Computed values

According to mBEEF, ZrNbFe2Co2 intermetallic in Imm2, No. 44 (remark: doubtful: it includes the strain energy of another functional's geometry) has a ΔH_f of -0.17 eV per atom. At the PBEsol level, LaPtSbO6 in P312 shows a ΔH_f of -1.83 eV per atom. At the TASK level, silicon in P2_1/m, No. 11 shows a calculated minimum vertical band gap of 0.616 eV. Experiment gives Si (Fd-3m) a smallest direct gap of 3.5 eV (298 K, at zone centre). According to PBEsol, the (010) surface of CsSnF2Br in Cm, No. 8 (3.6 Å film) has an average nearest-neighbor distance ⟨d_NN⟩ of 2.339 Å, a height difference between the highest and lowest nuclei in the film of 2.735 Å and a separation of the closest pair of atoms of 2.011 Å. According to DD-r²SCANH, a neutral Ga-site vacancy (VGa) (site 2 of 2) in gallium aluminum nitride (Ga3AlN4) in I-42m, No. 121 (32-atom cell) has a calculated widest DOS gap near the Fermi level E_F of 1.823 eV and a calculated gap between the highest occupied and lowest unoccupied levels of 0.000 eV. In experiments on Al0.25Ga0.75N (alloy), the optical gap is 4.2 eV (film, nanostructure, 10 K, approximate absorption edge, waveguide layer in GaN quantum dot heterostructure, photoluminescence excitation). According to r²SCAN+rVV10, Au replacing Pt (AuPt) in lutetium platinum arsenide (LuPtAs) in P6_3/mmc, No. 194 (1 in 12) has an electronic density of states near the Fermi level (within about 0.4 eV) of 0.225 states/eV per atom. At the PET-OMat-S (machine-learned potential) level, Hf3TaMn2Au18 intermetallic in I4mm, No. 107 shows a ΔH_f of -0.10 eV per atom. At the HSE06 level, Al replacing Zn (AlZn) (site 2 of 3) in CdZn3S2Se2 in Pm, No. 6 (1 in 12) shows a calculated widest DOS gap near the Fermi level E_F of 2.315 eV and a calculated gap between the highest occupied and lowest unoccupied levels of 0.000 eV. At the PBEsol level, yttrium nickel copper silicide (YNiCuSi2) in I-4m2, No. 119 shows an atomic volume of 14.9 Å³/atom. At the r2SCAN level, a neutral Cu-on-Pd antisite (next to 2 Cu, 3 In and 7 Pd) in Pd4CuIn in C2/m (36-atom cell) shows an avg. 1NN radial relaxation around the defect (+ outward, − inward) of -0.029 Å and a largest displacement of a host atom of 0.130 Å. According to HSE06, the (001) surface of scandium(III) telluride in Fddd, No. 70 (18.2 Å film) has an average nearest-neighbor distance ⟨d_NN⟩ of 2.866 Å, a height difference between the highest and lowest nuclei in the film of 16.68 Å and a separation of the closest pair of atoms of 2.777 Å. According to r²SCAN+rVV10, the (110) surface of francium iron fluoride (Fr3FeF6) in Fm-3m, No. 225 (13.5 Å film) has an IP of 5.53 eV. At the r2SCAN level, Lu replacing Y (LuY) (6-fold site) in Y8CP3Se3 in R-3m, No. 166 (1 in 16) shows a lattice constant a of 7.922 Å, a c of 19.82 Å, an average distance from the dopant site to its 6 nearest neighbors of 2.789 Å and an atomic volume change ΔΩ/Ω_0 of -0.578 %. At the r2SCAN level, I replacing Te (ITe) (next to 2 Bi, 3 K and 1 Sc) in potassium scandium bismuth telluride (K2ScBiTe4) in P2/m, No. 10 (1 in 16) shows a lattice constant a of 7.788 Å, a unit-cell parameter b of 4.482 Å, a c of 8.511 Å, an average distance from the dopant site to its 6 nearest neighbors of 3.415 Å and an atomic volume change ΔΩ/Ω_0 of 1.104 %. At the HSE06 level, Hg substituting for Ga in Ti4GaC2S in P-6m2 (1 in 4) shows a substitution energy E_sub of 0.84 eV. According to PBEsol, a neutral Ta vacancy (site 2 of 2) in ZrTa3C4 in I4/mmm (32-atom cell) has an electronic density of states near the Fermi level (within about 0.4 eV) of 0.254 states/eV per atom.